Calculated properties

Compound, Symmetry, System, Theory, Remark, Most positive stable charge [e], q_min (lowest stable charge state) [e]
2H-tungsten diselenide, -, hydrogen interstitial defect, HSE, not checked against measurements, 1, 0.00
zinc-blende indium phosphide, -, tin-for-phosphorus substitution, HSE, not checked against measurements, 1, -1
ordered Ga0.125Al0.875N, Cm, "sodium-for-gallium substitution, an ordered alloy", r2SCAN with HSE06 band edges, a further charge may be stable, 0.00, -2
Si2ON2, Cmc21, B on N's site, HSE, a further charge may be stable, 4, -2
beta-Si3N4, P63/m, Fe on Si's site, HSE, this method missed its lab check, 0.00, -2
rhombohedral Sb2Te3, R-3m, "I on Te's site, on the 6c site with 3 Sb neighbours at a mean 3.00 Å", r2SCAN+rVV10 with HSE06 band edges, a further charge may be stable; this method missed its lab check, 1, 0.00
As2Se3, C2/m, "Ge on As's site, on the 4i site with 6 Se neighbours at a mean 2.68 Å", DD-RSH-CAM, a further charge may be stable; this method missed its lab check, 1, -1
cristobalite-like germanium diselenide, I-42d, arsenic-for-germanium substitution, DD-RSH-CAM, this method missed its lab check, 1, -1
wurtzite gallium nitride, -, titanium interstitial defect, r2SCAN with HSE06 band edges, a lower state may be missing; a further charge may be stable, 4, 0.00
rutile magnesium fluoride, P42/mnm, boron interstitial defect, DD-RSH-CAM, a lower state may be missing; this method missed its lab check, 3, -3
beta-gallium oxide, -, aluminum interstitial defect, r2SCAN with HSE06 band edges, a lower state may be missing; a further charge may be stable, 3, 2
rhombohedral bismuth telluride, R-3m, arsenic interstitial defect, r2SCAN+rVV10 with HSE06 band edges, a lower state may be missing; a further charge may be stable; this method missed its lab check, 3, -1
rock-salt magnesium oxide, -, hydrogen-for-oxygen substitution, DD-RSH-CAM, this method missed its lab check, 1, -1
ordered Hf0.5Zr0.5O2, P-1, "tantalum-for-zirconium substitution, an ordered alloy", DD-RSH-CAM, this method missed its lab check, 1, -1
indium antimonide-I, -, silicon-for-indium substitution, r2SCAN+rVV10 with HSE06 band edges, this method missed its lab check, 1, 0.00
zinc-blende gallium phosphide, F-43m, copper-for-gallium substitution, DD-RSH-CAM, a further charge may be stable; this method missed its lab check, 0.00, -2